Simulation summary

compound & space group & case & method & remark & result \\
\hline
LaY3Ag2 & P4/mmm & - & r2SCAN & - & bulk modulus 48 GPa \\
HfMn2Al5 & I4/mmm, tetragonal & - & r2SCAN & - & colour CIELAB (L*) 79; colour CIELAB (a*) 1; colour CIELAB (b*) 1; colour CIELAB (C*) 1 \\
BaY2Ag3 & P4/mmm, tetragonal & - & r2SCAN & - & states at the Fermi level per eV per atom of its element (Ba 5d) 0.86; states at the Fermi level per eV per atom of its element (Y 4d) 0.99; states at the Fermi level per eV per atom of its element (Ag 4d) 0.054 \\
Ti4InGa5 & P4/m & - & r2SCAN & - & permittivity at 633 nm (ε1) 4.1; permittivity at 633 nm (ε2) 19 \\
Sc3Co2Si4 & C2/m, monoclinic & - & r2SCAN & - & interband ε2 (3 eV) 12; interband ε2 (5 eV) 9.8 \\
Ba3Ir4Zn2 & C2/m & - & r2SCAN & - & mean Bader basin volume (Ba) 27.3 Å³; mean Bader basin volume (Ir) 25.7 Å³; mean Bader basin volume (Zn) 17.0 Å³ \\
La3EuZr4O14 & R-3m & - & r2SCAN & - & mean Bader charge (La) 2.17 e; mean Bader charge (Eu) 2.10 e; mean Bader charge (Zr) 2.68 e; mean Bader charge (O) -1.38 e \\
ordered Ba0.5Ca0.5InCl3 & R3, rhombohedral & - & r2SCAN+rVV10 & - & field gradient Vzz (Ba) 9.99 ×10²¹ V/m²; field gradient's asymmetry (Ba) 0.00; quadrupole coupling size (Ba) 57.0 MHz; highest NQR line (Ba) 28.5 MHz; field gradient Vzz (Ca) 0.93 ×10²¹ V/m²; field gradient's asymmetry (Ca) 0.00 \\
BaIn2HfF8 & P2/m & - & r2SCAN & - & electron density of states mass 0.82 m_e; effective density of conduction states at 300 K 1.8e+19 per cm³; distance to the next conduction band 1.02 eV; hole mass 1.6 m_e; hole density of states mass 2.1 m_e; effective density of valence states at 300 K 7.4e+19 per cm³ \\
C4H4Br4O4Pb3 & Pbcn, orthorhombic & - & r2SCAN+rVV10 & - & mean Bader charge (Pb) 1.35 e; mean Bader charge (H) 0.05 e; mean Bader charge (C) 0.83 e; mean Bader charge (O) -1.27 e; mean Bader charge (Br) -0.63 e \\
La4GeAs2S & P2/m, monoclinic & - & r2SCAN+rVV10 & - & elastic constant (C46) 17.5 GPa \\
In7Br9 & Pa-3, cubic & - & r2SCAN+rVV10 & - & formation energy -0.81 eV per atom \\
V2WS6 & C2/m, monoclinic & - & r2SCAN+rVV10 & - & volume 18.0 Å³ per atom \\
Ba2SrCu2HgO6 & P4/mmm, tetragonal & - & HSE06 & - & computed band gap 1.64 eV \\
C4H6N8S2 & P21/c, monoclinic & - & r2SCAN+rVV10 & - & electrons per atom (filled shells, C 2p) 2.7; band centre from the valence band top (filled shells, C 2p) -5.21 eV; electrons per atom (filled shells, H 1s) 0.6; band centre from the valence band top (filled shells, H 1s) -5.08 eV; electrons per atom (filled shells, N 2p) 3.1; band centre from the valence band top (filled shells, N 2p) -4.13 eV \\
C19H14O2 & P-1, triclinic & - & r2SCAN+rVV10 & - & electrons per atom (filled shells, C 2p) 2.8; band centre from the valence band top (filled shells, C 2p) -4.69 eV; electrons per atom (filled shells, H 1s) 0.7; band centre from the valence band top (filled shells, H 1s) -5.75 eV; electrons per atom (filled shells, O 2p) 4.5; band centre from the valence band top (filled shells, O 2p) -4.71 eV \\
Cu2MgTe3 & P21/m & - & r2SCAN+rVV10 & - & interband ε2 (3 eV) 4.5; interband ε2 (5 eV) 8.2 \\
SrMgAgGa2 & Imm2, orthorhombic & - & r2SCAN & - & volume 22.5 Å³ per atom \\
MoCr2MnAl2 & P4mm, tetragonal & - & r2SCAN & - & resistivity times mean free path along worst axis 66.7 ×10⁻¹⁶ Ω m²; spin polarisation of current 52 % \\
Mg5AgIn & P4/mmm, tetragonal & - & r2SCAN & - & permittivity at 633 nm (ε1) -27; permittivity at 633 nm (ε2) 16 \\
Fr2PoS2 & Cmc21 & - & r2SCAN+rVV10 & - & computed band gap 1.24 eV \\
Tl2UO4 & I4/mmm & - & r2SCAN & - & formation energy -2.26 eV per atom \\
LaZn2Ga4 & Cmmm, orthorhombic & - & r2SCAN & - & volume 19.1 Å³ per atom \\
IrGaGe2 & Cmcm, orthorhombic & - & r2SCAN & - & formation energy -0.19 eV per atom \\
Sc3RuCu2 & P4/mmm, tetragonal & Mössbauer hyperfine parameters of 99Ru & r2SCAN & - & isomer shift against Ru metal (Ru) -0.03 mm/s; quadrupole coupling (Ru) 0.42 mm/s; field gradient Vzz (Ru) 5.41 ×10²¹ V/m²; field gradient's asymmetry (Ru) 0.00 \\
MoOCl3 & P21/c, monoclinic & - & r2SCAN+U+rVV10 & - & magnetic moment 0.00 μB per atom \\
RbKSiOSeS & P-1, triclinic & - & r2SCAN+rVV10 & - & nearest neighbours (Si–O) 1.70 Å; nearest neighbours (Si–S) 2.06 Å; nearest neighbours (Si–Se) 2.22 Å; nearest neighbours (K–O) 2.67 Å; nearest neighbours (Rb–O) 2.90 Å \\
ZrV2Te6 & C2/m, monoclinic & - & r2SCAN+rVV10 & - & electrons per atom (filled shells, Zr 4d) 3.0; electrons per atom (filled shells, V 3d) 3.8; band centre from the Fermi level (filled shells, V 3d) -1.53 eV; electrons per atom (filled shells, Te 5s) 1.8; band centre from the Fermi level (filled shells, Te 5s) -10.94 eV; electrons per atom (filled shells, Te 5p) 4.3 \\
LaZn4 & Cmcm, orthorhombic & - & r2SCAN & - & plasma frequency 3.82 eV; rms Fermi velocity 4.59 ×10⁵ m/s; resistivity times mean free path 17.3 ×10⁻¹⁶ Ω m²; lowest plasma frequency 3.54 eV; highest plasma frequency 4.28 eV; resistivity times mean free path along best axis 14.0 ×10⁻¹⁶ Ω m² \\
Y5Co2Zn & I4/mcm & - & r2SCAN & metallic, and in good metals electrons carry most of the heat & bulk over shear modulus 3.38; longitudinal sound speed 3.67 km/s; transverse sound speed 1.69 km/s; mean sound speed 1.91 km/s; Debye temperature 197 K; minimum lattice thermal conductivity 0.47 W/(m K) \\
KYb(CO3)2 & C2/c & - & r2SCAN & - & magnetic moment 0.10 μB per atom \\
Ca4Ag2Zn & R-3m, rhombohedral & - & r2SCAN & - & bulk modulus 31 GPa \\